DFT results

r2SCAN+rVV10 predicts that the reaction O-GaEt2* + O3 → O-GaEt(OOOEt)* (oxidant's insertion; following O-H* + GaEt3 → O-GaEt2* + C2H6; the grafted Ga is bonded to one O and one OH of the surface) on hydroxylated β-Ga₂O₃(010) surface (5.8 terminal OH nm⁻², 5.8 bridging OH nm⁻²) (1.37 nm² slab cell) has a formed Ga-O bond length in the final state (FS) of 1.91 Å and a formed C-O bond length in the final state (FS) of 1.45 Å.